compound; symmetry; functional; result
tetragonal Ni5Cu2Zn; I4/mmm; r2SCAN; "interband ε2 at 3 eV 10; interband ε2 at 5 eV 7.2"
orthorhombic Hf3AlC; Cmcm; r2SCAN; "stiffness coefficient c11 299 GPa; stiffness coefficient c12 94.0 GPa; stiffness coefficient c13 83.7 GPa; stiffness coefficient c22 237 GPa; stiffness coefficient c23 80.6 GPa; stiffness coefficient c33 311 GPa"
triclinic C30H22N2; P-1; r²SCAN+rVV10; "EFG tensor eigenvalue Vzz for N -8.27 ×10²¹ V/m²; η of the EFG at N 0.04; N NQCC (absolute value) 4.09 MHz; position of the highest-frequency peak in the nitrogen NQR spectrum 3.11 MHz"
tetragonal K3PtF7; P4/mbm; r2SCAN; ΔEf -2.46 eV atom⁻¹